C2 V1 (P6/mmm, No. 191), on the lattice of VB2 by DFT-PBEsol (remark: without LO-TO splitting) -> ω_max(Γ) 397 cm-1
C54 TiSi2, -0.75% uniaxial strain along [010] by DFT-PBE -> electronic DOS in a window of about ±0.2 eV centered on the Fermi energy 0.371 states/eV per atom, total energy per atom referenced to zero strain 0.831 meV/atom, axial stress under uniaxial loading (tensile positive) -2.360 GPa